Simulation summary

trigonal Mg₂CdZnSe₄(112̄0) surface (P3m1), 4.2 Å thick film by r2SCAN+D3(BJ)-ATM (remark: doubtful: it includes the strain energy of another functional's geometry) => surface energy 0.45 J/m²
hexagonal UPdSn (P6₃/mmc), Vac(Pd)[0] defect, supercell size: 36 atoms, reference: pure elements by DFT-LDA (remark: doubtful: it includes the strain energy of another functional's geometry) => defect formation energy 1.86 eV